Simulation summary

reaction Ni(tmeda)Cl* → NiCl* + tmeda* on Ni/Si-terminated NiSi(111), tmeda: tetramethylethylenediamine
functional: r²SCAN+rVV10//rev-vdW-DF2
remark: this method puts whole depositions too far uphill
ΔrE for separately adsorbed species: -0.15 eV